DFT results

r2SCAN on HSE06 geometries run on sapphire (Al2O3), complex of C at the O position and Ga at the Al position, charge 0, spin 1, about C1 symmetry, nucleus: O with 4 Al at 1.86 to 2.06 Å, 2.6 Å from the atom with the most spin finished: ¹⁷O quadrupole coupling constant = 2.41 MHz, spin density integrated over the atom's Voronoi cell = 0.064 electrons
r2SCAN on HSE06 geometries run on cubic Y2O3 (space group Ia-3), complex of Hf at the Y position and Hf at the Y position, charge -1, spin 1/2, on the Y site with 6 O at a mean 2.28 Å and the Y site with 6 O at a mean 2.28 Å, about C1 symmetry, nucleus: O with 4 Y at 2.23 to 2.27 Å, 4.42 Å from the atom with the most spin finished: ¹⁷O quadrupole coupling constant = -0.96 MHz, spin density integrated over the atom's Voronoi cell = 0.061 electrons
DFT-HSE06 run on monoclinic ZrO2 (space group P2_1/c), complex of Y at the Zr position and H at an interstitial site, charge +1, spin 1/2, about C1 symmetry, nucleus: O with 2 Zr at 2.03 to 2.10 Å and 1 Y at 2.16 Å, 2.74 Å from the atom with the most spin (remark: a lower, rearranged state exists; the sign means little, as η is near 1) finished: ¹⁷O quadrupole coupling constant = 1.12 MHz, EFG asymmetry (Vxx − Vyy)/Vzz = 0.96
PBEsol on HSE06 geometries run on ferroelectric orthorhombic HfO2, complex of Sr at the Hf position and a vacant O site, charge +1, spin 1/2, on the O site with 3 Hf at a mean 2.10 Å, about C1 symmetry, nucleus: O with 3 Hf at 2.12 to 2.16 Å and 1 Sr at 2.72 Å, 2.66 Å from the atom with the most spin (remark: this charge is never the stable one; the electron may be partly the host's own; the sign means little, as η is near 1) finished: ¹⁷O quadrupole coupling constant = 1.60 MHz